First-principles data

Crystal & Space group & Theory & Volume [Å³ per atom] \\
\hline
Rh5Cr & Cmmm, No. 65 & r²SCAN & 13.6 \\
Ni2DySi2 & I4/mmm, No. 139 & r²SCAN & 14.8 \\